Simulation summary

When monoclinic Ga2Al4N3P3 in Cm, No. 8 is calculated with PBEsol+D3, the calculated direct band gap is 0.346 eV.
When Y3Ni4Si4 in Immm is calculated with DFT (r2SCAN), the V/N is 15.9 Å³ per atom.
We ran MACE-MPA-0 (machine-learned potential) on tetragonal Hf6Ga2Si in P4/mmm, No. 123 and found that its V/N is 21.3 Å³ per atom.
We ran DFT (PBEsol) on ScNiO3 in Pnma (spins alternating (010) planes) and found that its magnetic moment per atom is 0.00 μB/atom.